Computed values

WN in P63mc; DFT (PBE); density of electronic states g(E) within roughly 0.2 eV on either side of the Fermi level 0.700 states/eV per atom; Fermi velocity averaged over the Fermi surface 3.859 10⁵ m/s
CoCuAl₅ in Cm, +0.5% biaxial strain in the (010) plane; DFT-LDA; density of electronic states g(E) within roughly 0.2 eV on either side of the Fermi level 0.447 states/eV per atom
TiHfS2Se2, sheet; DFT (PBEsol) (remark: doubtful); density of electronic states g(E) within roughly 0.2 eV on either side of the Fermi level 0.122 states/eV per atom
AuAgSn₃ in C2; DFT-LDA (remark: doubtful); density of electronic states g(E) within roughly 0.2 eV on either side of the Fermi level 0.426 states/eV per atom